When the (10-10) surface of Zr3C2N (P-3m1) (11.4 Å film) is calculated with SCAN+rVV10, the density of states within about 0.2 eV of the Fermi energy is 0.389 states/eV per atom. When a 2D form of TiZr2Se3Te3 (Cm) (2L) is calculated with rVV10, the density of states within about 0.2 eV of the Fermi energy is 0.278 states/eV per atom. When the CoNb (10-10) surface (P63/mmc) (d_slab = 12.9 Å) is calculated with DFT (PBEsol), the density of states within about 0.2 eV of the Fermi energy is 1.336 states/eV per atom. When Sc2Pt2In (P4/mbm) is calculated with BEEF-vdW (remark: doubtful), the density of states within about 0.2 eV of the Fermi energy is 0.593 states/eV per atom. When the ordered Hf0.5Ti1.5Mn (110) surface (P4/mmm) (d_slab = 8.5 Å) is calculated with r2SCAN meta-GGA, the density of states within about 0.2 eV of the Fermi energy is 0.990 states/eV per atom. We ran DFT-LDA on the Cr3Mo4 (100) surface (I4/mmm) (d_slab = 6.0 Å) and found that its density of states within about 0.2 eV of the Fermi energy is 1.311 states/eV per atom. When the GaCoZr2 (010) surface (P21/m) (d_slab = 3.7 Å) is calculated with DFT (PBEsol), the density of states within about 0.2 eV of the Fermi energy is 1.029 states/eV per atom. When the (10-10) surface of Ca2Au3Zn6 (P-62m) (13.2 Å film) is calculated with HSE06 hybrid DFT (remark: doubtful), the density of states within about 0.2 eV of the Fermi energy is 0.314 states/eV per atom. We ran DFT (PBEsol) on Ni2CoV3 (P4/mmm) and found that its density of states within about 0.2 eV of the Fermi energy is 0.979 states/eV per atom. We ran rMS-RPBEl on plutonium tribromide (Cmcm) (remark: doubtful) and found that its density of states within about 0.2 eV of the Fermi energy is 2.128 states/eV per atom and its spin polarization P close to the Fermi level is 100 %. We ran HSE06 hybrid DFT on a (10-11) film of Ta5Nb2Ni6 (about 8 Å thick (on the ordered crystal's own axes), with V for the outermost Nb) and found that its density of states within about 0.2 eV of the Fermi energy is 0.704 states/eV per atom. We ran r2SCAN meta-GGA on NiZrGe (P4/nmm) and found that its density of states within about 0.2 eV of the Fermi energy is 0.487 states/eV per atom. We ran LDA (VWN) on the Rh3Pu (111) surface (Pm-3m) (d_slab = 4.5 Å) and found that its density of states within about 0.2 eV of the Fermi energy is 4.319 states/eV per atom. When Mo2TaTi (Cmcm) is calculated with r2SCAN meta-GGA, the density of states within about 0.2 eV of the Fermi energy is 1.242 states/eV per atom. We ran r2SCAN+SOC on the MgCa2Ba (110) surface (P4/mmm) (d_slab = 5.5 Å) and found that its density of states within about 0.2 eV of the Fermi energy is 1.335 states/eV per atom. We ran r2SCAN+rVV10 on the Fe3Si4 (010) surface (C2/m) (d_slab = 7.2 Å) and found that its density of states within about 0.2 eV of the Fermi energy is 0.585 states/eV per atom, its spin polarization P close to the Fermi level is -25.14 % and its max. atomic spin moment ms is 2.537 μ_B.